First-principles data

Calculations on CuAuS (#57) with r²SCAN yield a formation energy from the elements of -0.1 eV/atom. With r²SCAN, we obtain for Sr$_{2}$YSbO$_{6}$ (#225) a bulk modulus B of 147 GPa. Calculations on a (031)-oriented Mn$_{2}$Ni$_{5}$Ge surface (#55) with r²SCAN yield a specific surface energy of 2.0 J/m2. Calculations on Ag2CdGeTe2Se2 (C2) (temperature: 300) with HSE06 yield a lattice thermal conductivity along the c axis at 300 K (BTE, HSE06) of 1.01 W/(m K).